{"formula": "a-InGaZnO4 obtained at a quenching rate of 3 K ps⁻¹", "case": "Zn atom (with a share of the trapped electrons; neighbours O at 1.97, 2.04 and 2.12 Å; nearest metal Ga at 2.55 Å; 1.8 Å from the defect) at an O vacancy (charge 0; the missing O was bonded to 2 Ga and 2 Zn; nearest metals Ga at 1.5 Å, Zn at 1.8 Å, Zn at 1.9 Å, Ga at 2.4 Å and Zn at 3.5 Å)", "xc": "LAK ΔSCF on r²SCAN geometries", "remark": "not checked against measurements; a learned potential made the glass", "core-level Zn 2p binding-energy shift (relative to its element's mean in the defect-free film) [eV]": 0.22}